First-principles data

At the r2SCAN+rVV10 level, the cobalt scandium bromide CoSc7Br12 in #148 shows a per-atom electron population of the occupied Co(3d) states of 7.8, an occupied Co 3d band center relative to the valence band maximum of -1.93 eV, a per-atom electron population of the occupied Sc(3d) states of 1.7, an occupied Sc 3d band center relative to the valence band maximum of -2.59 eV, a per-atom electron population of the occupied Br(4p) states of 5.4 and an occupied Br 4p band center relative to the valence band maximum of -4.88 eV.